Simulation summary

Calculations on polar orthorhombic (Pca21) ZrO2 with In on 12.5% of the cation sites and compensating vacancies on 3.12% of the O sites (stress-free, one quasi-random Zr28In4O62 cell) with HSE06 hybrid DFT (remark: not checked against measurements) yield a ⟨ε∞⟩ of 4.57. Calculations on tetragonal (P42/nmc) Hf0.5Zr0.5O2 with Si on 6.25% of the cation sites (clamped to the polar phase's (001) plane at +1% biaxial strain, in its own lowest orientation, one quasi-random Hf15Zr15Si2O64 cell) with r2SCAN meta-GGA (remark: not checked against measurements; the tetragonal cell is distorted, and is tetragonal only on average) yield a ⟨ε∞⟩ of 4.71. With DFT-LDA, we obtain for tetragonal (P42/nmc) HfO₂ doped with 6.25 at.% Ce (cation basis) (epitaxially strained to the (111) plane of the polar phase at -2% biaxial strain, in its own lowest-energy orientation, single Hf₃₀Ce₂O₆₄ SQS) (remark: not checked against measurements; the tetragonal cell is distorted, and is tetragonal only on average) a ⟨ε∞⟩ of 5.21. With DFT (PBEsol), we obtain for tetragonal (P42/nmc) HfO₂:Mg with Mg at a cation-site fraction of 3.12% and compensating V_O at an O-site fraction of 1.56% (epitaxially strained to the (001) plane of the polar phase at -1% biaxial strain, in its own lowest-energy orientation, single Hf₃₁MgO₆₃ SQS) (remark: not checked against measurements; the tetragonal cell is distorted, and is tetragonal only on average) a ⟨ε∞⟩ of 5.06. Calculations on tetragonal (P42/nmc) ZrO₂:Sr with Sr at a cation-site fraction of 3.12% and compensating V_O at an O-site fraction of 1.56% (epitaxially strained to the (111) plane of the polar phase at 0% biaxial strain, in its own lowest-energy orientation, single Zr₃₁SrO₆₃ SQS) with r2SCAN+rVV10 (remark: not checked against measurements) yield a ⟨ε∞⟩ of 5.03. Calculations on tetragonal (P42/nmc) HfO2 with Sc on 3.12% of the cation sites and F on 1.56% of the anion sites (stress-free, one quasi-random Hf31ScO63F cell) with r2SCAN meta-GGA (remark: not checked against measurements; the tetragonal cell is distorted, and is tetragonal only on average) yield a ⟨ε∞⟩ of 4.65. Calculations on the polar Pca2₁ phase of Hf₀.₅Zr₀.₅O₂ with 6.25 cat.% Lu and compensating vacancies on 1.56% of O sites (zero stress, one Hf₁₅Zr₁₅Lu₂O₆₃ special quasirandom structure (SQS)) with r2SCAN meta-GGA (remark: not checked against measurements) yield a ⟨ε∞⟩ of 4.80. Calculations on Zn-doped monoclinic ZrO₂ (P21/c) with Zn on 9.38% of cation sites and charge-compensating vacancies on 4.69% of O sites (zero stress, one Zr₂₉Zn₃O₆₁ special quasirandom structure (SQS)) with DFT-LDA (remark: not checked against measurements) yield a ⟨ε∞⟩ of 5.15. With r2SCAN+rVV10, we obtain for tetragonal (P42/nmc) Hf0.5Zr0.5O2 with Se on 3.12% of the anion sites (zero stress, one Hf₁₆Zr₁₆O₆₂Se₂ special quasirandom structure (SQS)) (remark: not checked against measurements; the tetragonal cell is distorted, and is tetragonal only on average) a ⟨ε∞⟩ of 5.11. With HSE06 hybrid DFT, we obtain for monoclinic (P21/c) ZrO₂ where La and Ga occupy 3.12% and 3.12% of the cation sites and compensating vacancies occupy 1.56% of the O sites (zero stress, one Zr₃₀LaGaO₆₃ special quasirandom structure (SQS)) (remark: not checked against measurements) a ⟨ε∞⟩ of 4.48. Calculations on P42/nmc-phase Hf₀.₅Zr₀.₅O₂ with 3.12% O-site vacancies left uncompensated (epitaxially strained to the (111) plane of the polar phase at +2% biaxial strain, in its own lowest-energy orientation, single Hf₁₆Zr₁₆O₆₂ SQS) with r2SCAN meta-GGA (remark: not checked against measurements; the tetragonal cell is distorted, and is tetragonal only on average) yield a ⟨ε∞⟩ of 5.25. Calculations on monoclinic (P21/c) ZrO2 with Ba on 3.12% of the cation sites and compensating vacancies on 1.56% of the O sites (stress-free, one quasi-random Zr31BaO63 cell) with r2SCAN meta-GGA (remark: not checked against measurements) yield a ⟨ε∞⟩ of 4.83. Calculations on P21/c ZrO₂ with 3.12% of the cations replaced by Lu and 3.12% by Nb (zero stress, one Zr₃₀LuNbO₆₄ special quasirandom structure (SQS)) with HSE06 hybrid DFT (remark: not checked against measurements) yield a ⟨ε∞⟩ of 4.53. With r2SCAN+rVV10, we obtain for Pca21-phase ZrO₂ doped with 6.25% La and 3.12% Ce (cation-site basis) and containing 1.56% compensating O vacancies (O-site basis) (zero stress, one Zr₂₉La₂CeO₆₃ special quasirandom structure (SQS)) (remark: not checked against measurements) a ⟨ε∞⟩ of 5.07. Calculations on monoclinic (P21/c) HfO2 with La on 6.25% of the cation sites, Y on 6.25% of the cation sites and compensating vacancies on 3.12% of the O sites (stress-free, one quasi-random Hf28La2Y2O62 cell) with DFT-LDA (remark: not checked against measurements) yield a ⟨ε∞⟩ of 4.91. With r2SCAN+rVV10, we obtain for P21/c ZrO₂ with 12.5% of the cations replaced by Sc and 12.5% by Nb (zero stress, one Zr₂₄Sc₄Nb₄O₆₄ special quasirandom structure (SQS)) (remark: not checked against measurements) a ⟨ε∞⟩ of 5.05. Calculations on polar orthorhombic ZrO₂ (space group 29) with a cation-site Sn fraction of 18.8% (zero stress, one Zr₂₆Sn₆O₆₄ special quasirandom structure (SQS)) with HSE06 hybrid DFT (remark: not checked against measurements) yield a ⟨ε∞⟩ of 4.54. With r2SCAN+rVV10, we obtain for tetragonal (P42/nmc) Hf₀.₅Zr₀.₅O₂ doped with 6.25 at.% Ce (cation basis) (epitaxially strained to the (111) plane of the polar phase at -1% biaxial strain, in its own lowest-energy orientation, single Hf₁₅Zr₁₅Ce₂O₆₄ SQS) (remark: not checked against measurements) a ⟨ε∞⟩ of 5.07. Calculations on tetragonal (P42/nmc) Hf0.5Zr0.5O2 with Ga on 6.25% of the cation sites and compensating vacancies on 1.56% of the O sites (clamped to the polar phase's (001) plane at 0% biaxial strain, in its own lowest orientation, one quasi-random Hf15Zr15Ga2O63 cell) with DFT-LDA (remark: not checked against measurements; the tetragonal cell is distorted, and is tetragonal only on average) yield a ⟨ε∞⟩ of 5.27. Calculations on tetragonal (P42/nmc) HfO2 with Cd on 3.12% of the cation sites and compensating vacancies on 1.56% of the O sites (stress-free, one quasi-random Hf31CdO63 cell) with HSE06 hybrid DFT (remark: not checked against measurements; the tetragonal cell is distorted, and is tetragonal only on average; the cell is held, and may deform if free) yield a ⟨ε∞⟩ of 4.39. Calculations on Dy-doped monoclinic Hf₀.₅Zr₀.₅O₂ (P21/c) with Dy on 12.5% of cation sites and charge-compensating vacancies on 3.12% of O sites (zero stress, one Hf₁₄Zr₁₄Dy₄O₆₂ special quasirandom structure (SQS)) with r2SCAN+rVV10 (remark: not checked against measurements) yield a ⟨ε∞⟩ of 4.60. With DFT-LDA, we obtain for Ge:ZrO₂, tetragonal P42/nmc, 6.25% cation-site substitution with 3.12% O-site vacancies that are not charge-compensated (zero stress, one Zr₃₀Ge₂O₆₂ special quasirandom structure (SQS)) (remark: not checked against measurements) a ⟨ε∞⟩ of 5.70. With DFT-LDA, we obtain for monoclinic (P21/c) Hf0.5Zr0.5O2 with Lu on 3.12% of the cation sites and Ta on 3.12% of the cation sites (stress-free, one quasi-random Hf15Zr15LuTaO64 cell) (remark: not checked against measurements) a ⟨ε∞⟩ of 5.16. Calculations on the polar Pca2₁ phase of Hf₀.₅Zr₀.₅O₂ with 9.38 cat.% Ca and compensating vacancies on 4.69% of O sites (zero stress, one Zr₁₅Hf₁₄Ca₃O₆₁ special quasirandom structure (SQS)) with r2SCAN meta-GGA (remark: not checked against measurements; the polar phase is strongly distorted; a more distorted form of the stress-free polar phase is lower) yield a ⟨ε∞⟩ of 4.66. Calculations on polar orthorhombic (Pca21) ZrO2 with La on 12.5% of the cation sites, Ge on 6.25% of the cation sites and compensating vacancies on 3.12% of the O sites (stress-free, one quasi-random Zr26La4Ge2O62 cell) with r2SCAN meta-GGA (remark: not checked against measurements; the polar phase is strongly distorted; a more distorted form of the stress-free polar phase is lower) yield a ⟨ε∞⟩ of 4.82. With r2SCAN+rVV10, we obtain for the tetragonal P42/nmc phase of ZrO₂ with Al (6.25% of cation sites) and Y (6.25% of cation sites), charge-balanced by vacancies on 3.12% of the O sublattice (zero stress, one Zr₂₈Al₂Y₂O₆₂ special quasirandom structure (SQS)) (remark: not checked against measurements) a ⟨ε∞⟩ of 4.91. Calculations on Sc/F co-substituted tetragonal ZrO₂ of space group P42/nmc, with Sc on 3.12% of cation sites and F on 1.56% of anion sites (zero stress, one Zr₃₁ScO₆₃F special quasirandom structure (SQS)) with DFT (PBEsol) (remark: not checked against measurements) yield a ⟨ε∞⟩ of 5.53. With r2SCAN meta-GGA, we obtain for tetragonal (P42/nmc) ZrO2 with Sn on 3.12% of the cation sites (stress-free, one quasi-random Zr31SnO64 cell) (remark: not checked against measurements) a ⟨ε∞⟩ of 5.06. Calculations on tetragonal ZrO₂:Y,Nb (P42/nmc, 6.25% Y and 6.25% Nb relative to all cations) (zero stress, one Zr₂₈Y₂Nb₂O₆₄ special quasirandom structure (SQS)) with DFT-LDA (remark: not checked against measurements) yield a ⟨ε∞⟩ of 5.60. With DFT (PBEsol), we obtain for polar orthorhombic (Pca21) ZrO₂ with Sc on 3.12% of the cation sites and Nb on 3.12% of the cation sites (zero stress, one Zr₃₀ScNbO₆₄ special quasirandom structure (SQS)) (remark: not checked against measurements) a ⟨ε∞⟩ of 5.57. With r2SCAN+rVV10, we obtain for HfO₂:Ta,N (P21/c monoclinic) with 6.25% cation-site Ta and 3.12% anion-site N (zero stress, one Hf₃₀Ta₂O₆₂N₂ special quasirandom structure (SQS)) (remark: not checked against measurements) a ⟨ε∞⟩ of 4.74. Calculations on P21/c ZrO₂ with 6.25% of the cations replaced by Ba and 6.25% by Mo (zero stress, one Zr₂₈Ba₂Mo₂O₆₄ special quasirandom structure (SQS)) with HSE06 hybrid DFT (remark: not checked against measurements; the monoclinic phase is strongly distorted) yield a ⟨ε∞⟩ of 4.54.